Computed values

| Formula | Space group | System | experiment | Functional | Remark | Result |
|---|---|---|---|---|---|---|
| CoSi2 | - | (221) surface, fluorite structure, unreconstructed, terrace ending in a whole Si-Co-Si layer, vicinal to (111), lowest-energy edge termination in PBEsol at midway chemical potentials, whose least coordinated atom is Co with 6 neighbours, stoichiometric | - | LDA on rescaled PBEsol geometries | not checked against measurements | E_vac − EF 5.17 eV |
| tungsten(100) | - | - | - | DFT (PBEsol) | - | E_vac − EF 4.42 eV |
| Al3Sc | Pm-3m | (111) surface, L12 structure, 16.5 Å slab, relaxed in the 1×1 cell, cut between atomic planes 2.36 Å apart, with Al and Sc outermost on both sides | - | DFT (r2SCAN) | - | E_vac − EF 4.37 eV |
| cubic NiSi2 (311) surface | Fm-3m, no. 225 | outer planes as cut: Ni/Si/Si/Ni at depths of 0.0/0.4/1.2/1.6 Å | NiSi2 (Fm-3m): work function = 5.03 eV | optB88-vdW//rev-vdW-DF2 | not checked against measurements | E_vac − EF 4.64 eV |
| orthorhombic RhSi (201) surface | Pnma, no. 62 | outer planes as cut: RhSi/Rh/Si/Si at depths of 0.0/0.3/0.6/1.0 Å, axes: 5.6 × 3.1 × 6.4 Å | - | r²SCAN+rVV10//rev-vdW-DF2 | not checked against measurements | E_vac − EF 4.60 eV |
| cubic Cu | Fm-3m, no. 225 | cleavage fracture on a (111) plane decorated with P_Cu substitutional defects, 4.52 P atoms/nm² (1 per 4 primitive surface cells), charge-neutral supercell, cleaved between atomic layers 2.06 Å apart, P on the relaxed cleavage surface | - | DFT (r2SCAN) | - | E_vac − EF (of the face with P) 4.62 eV |
| hexagonal TaSi2 (11-20) surface | P6422, no. 181 | outer planes as cut: TaSi2/Si2/Ta2/Si2 at depths of 0.0/1.1/1.2/1.3 Å | TaSi2 (P6222): work function = 4.71 eV (298 K) | rev-vdW-DF2 | not checked against measurements | E_vac − EF 4.49 eV |
| RuAl | Pm-3m | (100) surface, 17.9 Å slab, cut between atomic planes 1.49 Å apart, with Ru outermost on one side and Al on the other, reconstructed in a cell of 4.22 × 4.22 Å | - | DFT (r2SCAN) | r2SCAN probably overstates the clean faces' magnetism | E_vac − EF (on the side cut with Ru outermost) 4.36 eV; E_vac − EF (on the side cut with Al outermost) 3.20 eV |